Task: estimate the r2SCAN result for SnSi11 (space group C2) (at the lattice parameters of GeSi11).
Answer: calculated band gap 0.62 eV

Q: What does PBEsol give for α-B (biaxial ε_∥ = -1.6%, (10-10) plane) (remark: without LO-TO splitting)?
A: The top optical phonon is 1230 cm⁻¹.

Q: What does LDA give for GaAlP2 (space group P3m1)?
A: The volume is 19.9 Å³ per atom.

Task: estimate the PBE result for WFeCo2P2 (space group Pmc21) (-1.5% biaxial strain in the (001) plane).
Answer: lattice constant a 3.544 Å, lattice constant b 6.563 Å, lattice constant c 5.925 Å, density 10.11 g/cm³, mean distance to the nearest neighbour 2.230 Å and shortest distance from Co to its first shell of neighbours 2.128 Å